Simulation summary

With vdW-DF-cx, we obtain for AsBi2ClLu2 in No. 156 (same cell size and shape as Y2Bi2AsCl) a DOS within ~0.4 eV of E_F of 0.642 states/eV per atom.

With HSE06 hybrid DFT, we obtain for a sheet of Bi2S3 a computed band-gap energy of 1.73 eV.

With GGA-PBEsol, we obtain for Hf3ZrO8 in Amm2 a theoretical density of 9.504 g/cc, an average nearest-neighbor distance ⟨d_NN⟩ of 2.064 Å, a lattice parameter a of 3.572 Å, a cell parameter along the b axis of 7.142 Å, a c-axis length of 10.34 Å and a mean bond length between the Zr site and its 4 nearest neighbours of 2.070 Å.

With HSE06 hybrid DFT, we obtain for AlBa4FeNb2O12 in No. 38 (uniaxial strain ∥ [010]: +4.5%) a maximum spin magnetic moment on a single atom of 4.192 Bohr magnetons.